ZrHf [P-6m2], -1% biaxial strain in the (0001) plane by SevenNet-l3i5 (machine-learned potential) -> volume 22.9 A^3/atom